We ran MS0 on the (0001) surface of hcp Sn in P63/mmc (21.3 Å film) and found that its E_surf is 0.5 J/m2. In experiments on Sn (I41/amd), the mean surface energy is 0.685 J/m² (at the melting point). We ran DFT-LDA on the hexagonal GaMn4C2As(11-20) surface in P-6m2 (5.8 Å thick film) (remark: doubtful: it includes the strain energy of another functional's geometry) and found that its E_surf is 2.3 J/m2. We ran r2SCAN meta-GGA on the orthorhombic TaHf2Ge6(0 0 1) surface in C222 (13.8 Å thick film) and found that its E_surf is 1.7 J/m2. When the hexagonal ZnPtSr(11-20) surface in P-6m2 (4.3 Å thick film) is calculated with DFT (PBEsol), the E_surf is 0.9 J/m2. We ran r²SCAN+D3(BJ) on the (110) surface of CdGeN2 in I-42d (5.2 Å film) and found that its E_surf is 1.9 J/m2. When the orthorhombic Ni7Pt3(1 1 0) surface in Pmm2 (6.3 Å thick film) is calculated with HISS (remark: doubtful: it includes the strain energy of another functional's geometry), the E_surf is 1.3 J/m2. We ran PET-MAD-S 1.6 (machine-learned potential) on the (111) surface of Ag3Te in Pm-3m (9.8 Å film) and found that its E_surf is 0.4 J/m2. When the (10-10) surface of La6IrSn2 in P-62m (22.0 Å film) is calculated with r2SCAN meta-GGA, the E_surf is 0.8 J/m2. When the monoclinic PtGeSb(0 0 1) surface in P21/c (11.7 Å thick film) is calculated with r2SCAN meta-GGA (remark: doubtful: it includes the strain energy of another functional's geometry), the E_surf is 0.9 J/m2. We ran PET-OMat-S (machine-learned potential) on the tetragonal Rh2LaB2N(1 0 0) surface in I4/mmm (5.8 Å thick film) and found that its E_surf is 1.7 J/m2. When the (100) surface of SrRh2Sn2 in P4/nmm (4.5 Å film) is calculated with optB88-vdW (remark: doubtful: it includes the strain energy of another functional's geometry), the E_surf is 0.8 J/m2. When the cubic GaYF6(0 0 1) surface in Fm-3m (16.2 Å thick film) is calculated with r2SCAN meta-GGA, the E_surf is 0.7 J/m2. When the (100) surface of CdZnS2 in P-4m2 (9.8 Å film) is calculated with PET-OMat-S (machine-learned potential), the E_surf is 0.4 J/m2. We ran r2SCAN meta-GGA on the hexagonal ZrHfSbAs(11-20) surface in P-6m2 (5.8 Å thick film) and found that its E_surf is 1.5 J/m2. We ran WC on the (100) surface of Ag2S3 in Fdd2 (6.0 Å film) (remark: doubtful: it includes the strain energy of another functional's geometry) and found that its E_surf is 0.4 J/m2. When the (101) surface of AgAlSe2 in P42/m (12.9 Å film) is calculated with r2SCAN meta-GGA, the E_surf is 0.4 J/m2. We ran MACE-MPA-0 (machine-learned potential) on the tetragonal Sn3FeCa(1 0 0) surface in I4mm (7.1 Å thick film) (remark: doubtful: the cells may differ in a second way, such as a distortion that only some of them made, so their differences needn't come from the stated change) and found that its E_surf is 0.6 J/m2. We ran PET-OMAD-S (machine-learned potential) on the rhombohedral AuSr2N(11-20) surface in R-3m (3.8 Å thick film) and found that its E_surf is 0.5 J/m2. We ran DFT-LDA on the rhombohedral MoV4(0001) surface in R-3m (8.7 Å thick film) (remark: doubtful: it includes the strain energy of another functional's geometry) and found that its E_surf is 3.2 J/m2. When the tetragonal Mn2VNb(1 1 0) surface in P4/mmm (8.3 Å thick film) is calculated with r2SCAN meta-GGA (remark: doubtful), the E_surf is 2.0 J/m2. We ran HISS on the orthorhombic Ni2W(1 1 0) surface in Immm (6.4 Å thick film) (remark: doubtful: it includes the strain energy of another functional's geometry) and found that its E_surf is 2.9 J/m2. We ran PET-OMat-S (machine-learned potential) on the tetragonal ReLaK2N4(1 0 0) surface in I-4 (6.1 Å thick film) and found that its E_surf is 0.2 J/m2. When the (001) surface of PbO2 in C2/m (8.4 Å film) is calculated with DFT (PBEsol), the E_surf is 0.7 J/m2. We ran HSE06 hybrid DFT on the hexagonal Cu2Hf(11-20) surface in P6/mmm (12.7 Å thick film) (remark: doubtful: it includes the strain energy of another functional's geometry) and found that its E_surf is 2.0 J/m2. We ran PET-OMat-S (machine-learned potential) on the rhombohedral CuAgCo2(11-20) surface in R-3m (3.9 Å thick film) and found that its E_surf is 1.5 J/m2. When the perovskite bismuth indate(0 1 0) surface in Pna21 (5.6 Å thick film) is calculated with HSE06 hybrid DFT, the E_surf is 0.5 J/m2. We ran r²SCAN+D3(BJ) on the tetragonal Cd4MgSe5(1 0 0) surface in I-4 (19.1 Å thick film) (remark: doubtful: it includes the strain energy of another functional's geometry) and found that its E_surf is 0.8 J/m2. We ran r²SCAN+SOC on the triclinic Mo9Ta2(1 0 0) surface in P-1 (15.5 Å thick film) (remark: doubtful: it includes the strain energy of another functional's geometry) and found that its E_surf is 3.5 J/m2. We ran BEEF-vdW on the tetragonal GaNi2Sc3(1 1 0) surface in P4/mmm (4.5 Å thick film) (remark: doubtful: it includes the strain energy of another functional's geometry) and found that its E_surf is 1.3 J/m2. We ran DFT (PBEsol) on the orthorhombic Sn3Ge5C2(0 1 0) surface in Imm2 (7.7 Å thick film) and found that its E_surf is 0.7 J/m2. We ran rev-vdW-DF2 on the (010) surface of TaPd2 in Immm (5.8 Å film) (remark: doubtful: it includes the strain energy of another functional's geometry) and found that its E_surf is 2.8 J/m2. When the rhombohedral Ga2RuCa(11-20) surface in R-3m (10.5 Å thick film) is calculated with TM (remark: doubtful: it includes the strain energy of another functional's geometry), the E_surf is 1.5 J/m2.